Calculated properties

Calculations on the initial uptake of tetrakis(dimethylamido)hafnium after the inhibitor butanethiol (100 Pa; a full layer wherever it stays) on non-crystalline WO₃ bearing 4.1 surface OH per nm² to mimic the native oxide of W metal in comparison with non-crystalline HfO₂ bearing 6.7 surface OH per nm² (10 Pa precursor partial pressure) with transition-state theory on HSE06-D3(BJ)//r2SCAN+rVV10 (no better than guessing on published processes) (remark: r2SCAN+rVV10 missed its lab check on sticking probabilities; first steps on ideal surfaces, not a film's selectivity; one patch of a glass that a learned potential made; the limits are for a further step that takes 1 s or no time; this approach missed its lab check on selectivity; uptake on HfO2 may be too low; uptake on oxidised W is rough) yield a lower bound of log10 of the oxidized-W-to-HfO₂ uptake-rate ratio at 150 °C of 0.0, a lower bound of log10 of the oxidized-W-to-HfO₂ uptake-rate ratio at 250 °C of 0.0, a lower bound of log10 of the oxidized-W-to-HfO₂ uptake-rate ratio at 350 °C of 0.1, an upper limit of the base-10 logarithm of the uptake rate on oxidised tungsten relative to HfO₂ at 150 °C of 6.6, an upper limit of the base-10 logarithm of the uptake rate on oxidised tungsten relative to HfO₂ at 250 °C of 7.5 and an upper limit of the base-10 logarithm of the uptake rate on oxidised tungsten relative to HfO₂ at 350 °C of 8.1.